First-principles data

r2SCAN+rVV10 with HSE06 band edges + a hydrogenic model with r2SCAN's band mass predicts that a bismuth-on-tellurium substitution (BiTe) in rhombohedral antimony(III) telluride (Wyckoff position 6c, coordinated by 3 Sb at an average distance of 3.00 Å) (remark: an unsure finite-size correction; spin-orbit coupling matters here, and is left out; this method missed its lab check) has a charge-state transition level (1-/0) referenced to the VBM of 0.00 eV and a charge-state transition level (1-/0) under the CBM of 0.43 eV.

PBEsol on r2SCAN+rVV10 geometries predicts that a Pca2_1 ZrO2 (001) slab in vacuum (6 cation layers) (polar axis along c, F⁻ added to the positive face and F substituted for O on the negative face, 2 of each per 27 Å² cell, face polarity as cut) (remark: not checked against measurements; the film left that phase as it relaxed, and what it became depends on the search; rough, as the bare film leaves this phase) has a total-energy change from the pristine slab per charge pair introduced at the surfaces, with HF as reactant and H2O as product (negative = exothermic) of -2.630 eV.

PBE0-D3(BJ)/SMD//B3LYP-D4 gives OH⁻-induced Si–Si cleavage of SiH(SiH3)2-SiH3 in water (cluster model for Si) (extra explicit waters: 3, etchant: 1 M, mechanism: associative) (remark: this method missed its lab check; the change with temperature is unreliable) a decadic logarithm of the Eyring–Polanyi rate per bond in s⁻¹ at 80 °C with etchant at 1 mol dm⁻³ of 2.4.

r2SCAN on HSE06 geometries predicts that the lithium–boron complex (LiAl–BAl) in 2H-aluminum nitride (charge -1, spin 1/2, about C1 symmetry, nucleus: N with 4 Al at 1.88 to 1.90 Å, 2.93 Å from the atom with the most spin) has a C_Q(¹⁴N) of -0.10 MHz and a N↑ − N↓ in the atom's Voronoi cell of 0.025 electrons.

ωB97M-V//r2SCAN+rVV10 predicts that the ligand transfer F* + SiBr4 → Br* + SiFBr3, which hands Br to a top Hf atom (originally bonded to 6 F) on HfF4(100) surface (A = 1.52 nm² per surface cell) (remark: not checked against measurements) has an energy of the deepest well located, relative to the separated reactants of -0.93 eV.

r2SCAN+rVV10 gives a surface O atom (bonded to 2 Ga, and to Hf of the adsorbate; 0.1 Å below the adsorbate-free surface's top heavy atom; one of 2 alike) beside reacted HfCl4 (split into Cl3Hf (on Ga and O) and Cl (on Ga)) on β-Ga2O3 (010) surface without adsorbates (surface coverage 0.73 nm⁻²) (remark: the surface is metastable, as it has a lower form; other products may be lower) a smallest bond length d(O–Ga) of 1.84 Å, a longest O–Ga bond of 2.01 Å and a surface–adsorbate O–Hf bond length of 2.09 Å.

GGA-PBEsol gives Pt_1 on monolayer WS2 (remark: the same calculation in r2SCAN+rVV10 missed its lab check on barriers) an adatom migration barrier for hopping in the most favourable direction of 0.718 eV.

GGA-PBEsol gives the band of the bend of SiH bonded to three Si (2 modes per cell) at the reacting site after the step SiH3Cl(g) → SiH2Cl* + H* (at neighbouring atoms of two dimers in one row (bare Si and bare Ge)) on clean, 2×1-reconstructed (001) face of silicon (A_cell = 2.4 nm²) (remark: not checked against measurements; the product may have lower forms) an I_IR per cell (E ⊥ surface) of 0.1 km/mol.

RPBE//r2SCAN+rVV10 gives the reaction 1/2 N2(g) → N(surface) on Rh(100) slab, initially bare, with N surface coverage of 13.9 atoms per square nanometre (A = 1.15 nm² per surface cell) (remark: r2SCAN+rVV10 missed its lab check; a rebuilt layer, which a real surface needn't reach; r2SCAN+rVV10's magnetism here may be an artefact) a mean energy change of the reaction on going from zero to this coverage of 0.59 eV and a coverage-averaged reaction energy, 10.5 nm⁻² → this coverage of 1.34 eV.

ωB97X-D3(BJ) predicts that gaseous Ru(NH2)(hfac)(CO)2⁻ (doublet, anion of: amidodicarbonyl(hexafluoroacetylacetonato)ruthenium) has a Hirshfeld spin density on the amido ligand of 0.07, a Hirshfeld spin population on the hfac ligand of 0.07, a lowest integrated Hirshfeld spin density on a single carbonyl ligand of -0.02 and a maximum Hirshfeld spin population on a single CO ligand of -0.01.

r²SCAN predicts that a neutral rhodium monovacancy (VRh) in rhodium silicide (Pnma) (remark: not checked against measurements) has an E_form vs. elemental bulk Rh of 2.96 eV.

HSE06 on r2SCAN geometries predicts that an Ag atom dissolved interstitially in amorphous GeSe (q = +1, midgap Fermi level, mean over the most stable site in each supercell) (remark: not checked against measurements; a learned potential made the glass) has an incorporation energy relative to an isolated Ag atom of -2.35 eV.